DFT results

Crystal; Space group; System; Theory; Remark; Substitution energy [eV]
cubic CdAgSb; F4̄3m; point defect Sn_{Sb}, 1 out of 8; PBEsol; doubtful: it includes the strain energy of another functional's geometry; 0.01
InAlPSb; Pmm2; Ge substituting for P, 1 in 8; PET-OMat-S (machine-learned potential); -; 0.96